With r2SCAN+rVV10, we obtain for orthorhombic C3 Ga1 N5 (Pnma) a magnetic moment of 0.00 μ_B/atom. Calculations on monoclinic Fe2 S8 Si1 Zn3 (P2<sub>1</sub>) with r²SCAN yield a magnetic moment of 0.00 μ_B/atom.